First-principles data

formula; symmetry; case; theory; remark; result
MgTi4AlC2; No. 187; -; SOGGA; -; electronic density of states near the Fermi level (within about 0.2 eV) 0.610 states/eV per atom
La2Ag2Al; Immm; on the lattice of Ca2Ag2Al; PBEsol+U; -; electronic density of states near the Fermi level (within about 0.2 eV) 1.015 states/eV per atom
V2Fe; No. 70; -; PBEsol; -; "electronic density of states near the Fermi level (within about 0.2 eV) 0.887 states/eV per atom; VRH shear modulus G 69.93 GPa; Young's modulus (Voigt–Reuss–Hill average) 190.4 GPa; Hill-averaged Poisson ratio 0.362; longitudinal wave speed cL in a polycrystal 6.648 km/s; shear sound speed (polycrystalline) 3.095 km/s"
YZrIr2Al; No. 119; -; HSEsol+SOC; -; electronic density of states near the Fermi level (within about 0.2 eV) 0.492 states/eV per atom
Ta3As; No. 223; lattice parameters set to V3As values; PBEsol; doubtful; electronic density of states near the Fermi level (within about 0.2 eV) 0.350 states/eV per atom
W3Rh; No. 221; lattice parameters set to W3Ag values; LDA; -; "electronic density of states near the Fermi level (within about 0.2 eV) 1.037 states/eV per atom; average band velocity magnitude at EF 5.604 10⁵ m/s"
MnAl2Si; No. 194; -; HSE06; -; "electronic density of states near the Fermi level (within about 0.2 eV) 0.299 states/eV per atom; VRH shear modulus G 95.75 GPa; Young's modulus (Voigt–Reuss–Hill average) 239.3 GPa; elastic constant C11 324.6 GPa; elastic constant C12 148.1 GPa; elastic constant C13 60.71 GPa"
MgTi2Zn; P4mm; on the lattice of MgSc2Zn; WC; -; "electronic density of states near the Fermi level (within about 0.2 eV) 0.874 states/eV per atom; average band velocity magnitude at EF 2.600 10⁵ m/s"
WMoPt2; No. 123; -; LDA; -; "electronic density of states near the Fermi level (within about 0.2 eV) 0.842 states/eV per atom; average band velocity magnitude at EF 4.234 10⁵ m/s"
beta-tungsten monoboride; -; -; HSE06; -; "electronic density of states near the Fermi level (within about 0.2 eV) 0.315 states/eV per atom; average band velocity magnitude at EF 8.052 10⁵ m/s"
Ga3AlAs2Bi2; No. 35; lattice parameters set to Ga3AlAs2Sb2 values; r2SCAN; -; electronic density of states near the Fermi level (within about 0.2 eV) 0.012 states/eV per atom
SrRhSn; No. 129; uniaxial strain ∥ [110]: +2%; r2SCAN; -; "electronic density of states near the Fermi level (within about 0.2 eV) 0.826 states/eV per atom; strain energy Es 1.653 meV atom⁻¹; uniaxial stress (+ tensile, − compressive) 0.823 GPa"
TiCrNiAl; F-43m; +2.4% uniaxial strain along [001]; PBEsol; -; "electronic density of states near the Fermi level (within about 0.2 eV) 1.437 states/eV per atom; average band velocity magnitude at EF 1.233 10⁵ m/s; spin polarization P close to the Fermi level -75.40 %; maximum spin magnetic moment on a single atom 1.062 μ_B; strain energy Es 1.231 meV atom⁻¹; uniaxial stress (+ tensile, − compressive) 1.382 GPa"
Mo2RhCo; No. 47; uniaxial strain ∥ [001]: +3.6%, transverse dimensions constant; HSE06; -; "electronic density of states near the Fermi level (within about 0.2 eV) 0.412 states/eV per atom; average band velocity magnitude at EF 6.571 10⁵ m/s; strain energy Es 28.66 meV atom⁻¹; uniaxial stress (+ tensile, − compressive) 18.10 GPa"
TaMo4N5; No. 38; -; HSE06; -; electronic density of states near the Fermi level (within about 0.2 eV) 0.409 states/eV per atom
MgHf2Zr; No. 99; -; sX-LDA; -; "electronic density of states near the Fermi level (within about 0.2 eV) 0.852 states/eV per atom; average band velocity magnitude at EF 3.414 10⁵ m/s"